First-principles data

Crystal  Case  Method  Remark  Result
the gas-phase dissociative ionization e⁻ + NEt2 → CH3CHNCH2CH3 + H⁺ + 2 e⁻  parent molecule: diethylaminyl radical  ωB97M-V//ωB97X-D3(BJ)  not checked against measurements  thermochemical threshold energy at 0 K 14.72 eV
beta-silicon carbide  rhodium at the carbon position (Rh_C), charge +1  DFT (r2SCAN)  -  displacement of Rh from the lattice site 0.00 Å